Simulation summary

Formula & Space group & Case & Theory & Remark & Mean electron effective mass [electron masses] \\
\hline
rhombohedral Li2TaNbO6 & R3 & under +2.4% shear between [0001] and [1-100] & GGA-PBE & doubtful & 3.21 \\